* TiSi5Mo2Ru4 [#139]: SevenNet-0 (machine-learned potential) bulk modulus B 247 GPa
* Hg2Cd2Se2TeS [#1]: PET-OMat-S+D3(BJ) (machine-learned potential) bulk modulus B 46 GPa
* LaCoNiAs2 [I-4m2]: hybrid DFT (HSE06) (remark: doubtful) bulk modulus B 96 GPa
* Ti2SiC [#123]: DFT-PBEsol bulk modulus B 166 GPa
* NaMgBN2 [#119]: DFT-PBEsol bulk modulus B 71 GPa
* Zn6GeO8 [#225]: DFT-PBEsol bulk modulus B 165 GPa
* YAgAu2 [#123]: PET-OMAD-S (machine-learned potential) bulk modulus B 100 GPa
* Sn3Ge2 [#44]: DFT-PBEsol bulk modulus B 49 GPa
* Mg4Au4GaSn3 [P-43m]: DFT-PBEsol bulk modulus B 77 GPa
* HfTiMoPd [#99]: PET-OMat-S (machine-learned potential) bulk modulus B 153 GPa
* Sc6Al2O [#225]: MACE-MPA-0 (machine-learned potential) bulk modulus B 71 GPa
* ZrTa2GaC2 [#186]: MACE-MPA-0 (machine-learned potential) bulk modulus B 197 GPa
* TiMo2AlN4 [#156]: PET-OMAD-S (machine-learned potential) bulk modulus B 223 GPa
* Hg5S2Te3 [Imm2]: Stillinger-Weber (force field) bulk modulus B 50 GPa
* Nb5VSn2 [#115]: PET-OMAD-S (machine-learned potential) (remark: doubtful: the cell is unstable against strain in DFT) bulk modulus B 154 GPa
* SrCuAlSi2 [#119]: MACE-MPA-0 (machine-learned potential) bulk modulus B 74 GPa
* V2TiReS8 [#25]: rVV10 bulk modulus B 53 GPa
* MnPtCu2 [#139]: PET-OMat-S (machine-learned potential) bulk modulus B 147 GPa
* CdHg2Zn2S5 [#119]: Stillinger-Weber (force field) bulk modulus B 73 GPa
* Ta3Nb2Mo [Cmmm]: DFT-PBEsol bulk modulus B 209 GPa
* Ca6Se3S2 [#12]: MACE-MPA-0+D3(BJ) (machine-learned potential) bulk modulus B 46 GPa
* TaAu3 [#123]: DFT-PBEsol bulk modulus B 191 GPa
* Cs2CdZn2O4 [#12]: MACE-MPA-0+D3(BJ) (machine-learned potential) bulk modulus B 47 GPa
* TaCu [P-6m2]: HSE12s+SOC bulk modulus B 152 GPa
* K2NaTlI4 [#10]: DFT-PBEsol bulk modulus B 15 GPa
* NaAlGe [#216]: PET-OMAD-S (machine-learned potential) bulk modulus B 54 GPa
* CsAuH2 [R-3m]: PET-MAD-S 1.6 (machine-learned potential) (remark: doubtful: it relaxed to a cell whose proportions differ from the given one's by over 8%) bulk modulus B 11 GPa
* BaSrS2O8 [#148]: DFT-PBEsol bulk modulus B 48 GPa
* Sc3In3AlN7 [#160]: DFT-PBEsol bulk modulus B 203 GPa
* Ba2HgO3 [R-3m]: DFT-PBEsol bulk modulus B 62 GPa
* In2C3N6 [R32]: PET-MAD-S 1.6 (machine-learned potential) bulk modulus B 80 GPa
* ZrSn2 [#140]: PET-MAD-S 1.6 (machine-learned potential) (remark: doubtful) bulk modulus B 82 GPa